* MgInGaF6 (No. 149), at T = 300 K: r²SCAN median speed (heat carriers along the worst direction) 1.1 km/s, median lifetime (heat carriers along the worst direction) 1.7 ps